Simulation summary

Compound & Space group & Case & Theory & Remark & Result & measured \\
\hline
PtNi3Si4 & R3 & - & GGA-PBE & - & density of electronic states g(E) within roughly 0.2 eV on either side of the Fermi level 0.383 states/eV per atom & - \\
TaIrO4 & Cmmm & - & revPBE & - & density of electronic states g(E) within roughly 0.2 eV on either side of the Fermi level 0.251 states/eV per atom; modulus of rigidity (Hill average) 70.35 GPa; VRH Young's modulus 192.5 GPa; Poisson's ratio νH in the Hill approximation 0.368; polycrystalline longitudinal sound velocity 5.695 km/s; transverse sound velocity vt of the polycrystalline aggregate 2.602 km/s & - \\
VWSe4 & P-6m2 & - & LDA & - & density of electronic states g(E) within roughly 0.2 eV on either side of the Fermi level 0.461 states/eV per atom; spin polarisation in the vicinity of the Fermi level -14.35 %; largest local spin magnetic moment μ_spin 0.523 μB & - \\
Pb3GeSn2 & Imm2 & +4.5% biaxial strain in the (010) plane, other dimensions held & GGA-PBE & - & density of electronic states g(E) within roughly 0.2 eV on either side of the Fermi level 0.260 states/eV per atom; energy difference ΔE with respect to the unstrained lattice 32.59 meV atom⁻¹; direction-averaged in-plane stress σip (positive for tension) 2.675 GPa & - \\
ordered Ta0.75Nb0.25C & Cmmm & - & r²SCAN & - & density of electronic states g(E) within roughly 0.2 eV on either side of the Fermi level 0.312 states/eV per atom & - \\
IrCo3GeSi3 & Pm & at the lattice parameters of IrPt3GeSi3 & optB88-vdW & - & density of electronic states g(E) within roughly 0.2 eV on either side of the Fermi level 0.754 states/eV per atom & - \\
NaHg2 & Fd-3m & under 2.5 GPa pressure & GGA-PBEsol & doubtful & density of electronic states g(E) within roughly 0.2 eV on either side of the Fermi level 0.350 states/eV per atom & - \\
hcp Al & P6_3/mmc & - & GGA-PBE & - & density of electronic states g(E) within roughly 0.2 eV on either side of the Fermi level 0.413 states/eV per atom; average Fermi velocity 15.15 10⁵ m/s; modulus of rigidity (Hill average) 20.06 GPa; VRH Young's modulus 55.24 GPa; C11 113.5 GPa; C12 59.00 GPa & Al (Fm-3m): Young's modulus 70 GPa (bulk); Al (fcc, Fm-3m): shear modulus 26.2 GPa (99.996 mass% purity) \\
SrFe2GeO6 & P4/mmm & under 2 GPa pressure & GGA-PBEsol & - & density of electronic states g(E) within roughly 0.2 eV on either side of the Fermi level 0.238 states/eV per atom; spin polarisation in the vicinity of the Fermi level -30.46 %; largest local spin magnetic moment μ_spin 2.347 μB & - \\
TaSi3C2Ge2 & P3m1 & at 6 GPa & GGA-PBEsol & - & density of electronic states g(E) within roughly 0.2 eV on either side of the Fermi level 0.435 states/eV per atom & - \\
B2 CoAl & Pm-3m & under 3 GPa pressure & GGA-PBE & - & density of electronic states g(E) within roughly 0.2 eV on either side of the Fermi level 0.415 states/eV per atom; average Fermi velocity 2.847 10⁵ m/s & - \\
MnCoAs4 & P2/m & - & revPBE & - & density of electronic states g(E) within roughly 0.2 eV on either side of the Fermi level 0.362 states/eV per atom; spin polarisation in the vicinity of the Fermi level -60.15 %; largest local spin magnetic moment μ_spin 0.633 μB & - \\